Calculated properties

| compound | space group | case | method | result |
|---|---|---|---|---|
| HfMnSi | Pnma | (1 0 0) surface plane, terminated by Mn over Si | r²SCAN | workfunction 4.3 eV |
| MgP2 | P43212 | Ge on P's site, site 8b at 0.2 0.72 0.44 | r²SCAN with HSE06 band edges | photoluminescence linewidth at room temperature for recombination of a valence-band hole with the defect in charge state -1 0.27 eV |
| Sr2Ir5B4 | Fmmm | (1 1 1) surface plane, terminated by Ir over Sr | r²SCAN | workfunction 3.6 eV |
| ordered zinc blende SiGe | - | diffusion of interstitial magnesium, doubly positive | r²SCAN | three-dimensional migration energy 0.94 eV |